Simulation summary

Cs2NaTiCl6, (110) film, about 11 Å thick, with Br for the outermost Cl
functional: GGA-PBEsol
net magnetic moment μ: 0.10 Bohr magnetons per atom

tetragonal MgAg2SnTe4 [I-4, tetragonal], Cd_{Ag} center (site 2 of 2), 1 in every 8 substituted
functional: HSE
remark: doubtful
substitution energy: 0.08 eV

orthorhombic RaBiO2I [Cmcm, orthorhombic], Se_{I} center, 1 in every 8 substituted
functional: r²SCAN
substitution energy: 2.25 eV

Sc5Ag4Zn [P4/mmm], (101) surface, 6.6 Å film
functional: r²SCAN
surface energy per unit area: 1.46 J m⁻²

tetragonal TiRu2NiAl2 [P4mm, tetragonal], Hf_{Ti} center, 1 in every 4 substituted
functional: GGA-PBEsol
near-Fermi-level density of states (DOS, window half-width ≈ 0.4 eV): 0.427 states/eV per atom

orthorhombic Cd6SSe2Te3 [C222, orthorhombic], V_{Se} (q = 0) center, 24-atom simulation cell
functional: PBE0-1/3
computed largest gap near E_F: 2.606 eV
computed E_gap (HOMO-LUMO): 2.606 eV

hexagonal CoPt5 [P-62m, hexagonal], (10-10) face, 12.3 Å thin film
functional: MEAM (force field)
surface energy per unit area: 2.32 J m⁻²

orthorhombic TaNb2W2Mo [Cmmm, orthorhombic]
functional: PET-OMat-S (machine-learned potential)
formation energy: -0.05 eV atom⁻¹